Computed values

When the gas-phase reaction HfCpCl3 + SiF(OSiH3)3 → HfCl3F + Si(OSiH3)3(cyclo[CHCHCHCHCH]) (second reactant: a molecular model of a fluoride; surface modeled: silica) is calculated with ωB97X-D3(BJ), the S(products) − S(reactants) at 298 K and 1 bar is -3.1 J/(mol K) and the ΣZPE(products) − ΣZPE(reactants) is -4.2 kJ mol⁻¹.
When PtF6 + SiH3 → PtF5 + SiH3F (abstraction, gas phase) is calculated with ωB97X-D3(BJ), the S(products) − S(reactants) at 298 K and 1 bar is 23.1 J/(mol K) and the ΣZPE(products) − ΣZPE(reactants) is 7.3 kJ mol⁻¹.
We ran ωB97X-D3(BJ) on the reaction of RhF6 with N2H4 to form Rh(NH2NH)F5 and HF in the gas phase (remark: a species has a lower, rearranged form; a species is a high-lying quartet, not what would really form) and found that its S(products) − S(reactants) at 298 K and 1 bar is 20.2 J/(mol K) and its ΣZPE(products) − ΣZPE(reactants) is -12.1 kJ mol⁻¹.
When the bimolecular gas-phase exchange VOCl3 + BH3 → VH(O)Cl2 + BH2Cl is calculated with ωB97X-D3(BJ), the S(products) − S(reactants) at 298 K and 1 bar is 29.2 J/(mol K) and the ΣZPE(products) − ΣZPE(reactants) is 0.4 kJ mol⁻¹.
We ran ωB97X-D3(BJ) on the gas-phase reaction Al(CH3CH(CH3)O)(CH3)2 + SiH3OH → Al(OSiH3)(CH3)2 + CH3CH(CH3)OH (second reactant: a molecular model of a lone silanol, in its smallest model; surface modeled: silica) and found that its S(products) − S(reactants) at 298 K and 1 bar is 15.5 J/(mol K) and its ΣZPE(products) − ΣZPE(reactants) is 2.5 kJ mol⁻¹.
When the gas-phase reaction Hf(CH3)2Cp2 + cyclo[OSiH2OSiH2OSiH2] → Hf(OSiH2OSiH2OSiH2(cyclo[CHCHCHCHCH]))(CH3)2Cp (second reactant: a molecular model of a siloxane ring of three Si; surface modeled: silica) is calculated with ωB97X-D3(BJ), the S(products) − S(reactants) at 298 K and 1 bar is -125.8 J/(mol K) and the ΣZPE(products) − ΣZPE(reactants) is -6.9 kJ mol⁻¹.
We ran ωB97X-D3(BJ) on the gas-phase ligand exchange TaF5 + Al(CH3)3 → Ta(CH3)F4 + Al(CH3)2F and found that its S(products) − S(reactants) at 298 K and 1 bar is 20.4 J/(mol K) and its ΣZPE(products) − ΣZPE(reactants) is 1.2 kJ mol⁻¹.
We ran ωB97X-D3(BJ) on the gas-phase ligand exchange Rh(CH2CHCHCH2)Cp + Al(CH3)3 → Rh(CH2CHCHCH2)(CH3) + Al(CH3)2Cp and found that its S(products) − S(reactants) at 298 K and 1 bar is 30.1 J/(mol K) and its ΣZPE(products) − ΣZPE(reactants) is -2.4 kJ mol⁻¹.